GaCoMn2 (space group No. 216), titanium atom occupying a cobalt lattice site, 12.5% Ti doping by PBEsol+DMFT → largest persistent d-electron local moment in the paramagnet 3.289 μB, maximum short-time (τ = 0) d-shell moment 3.511 μB
D011 Al3Ni by PBEsol+DMFT → largest persistent d-electron local moment in the paramagnet 0.024 μB, maximum short-time (τ = 0) d-shell moment 0.943 μB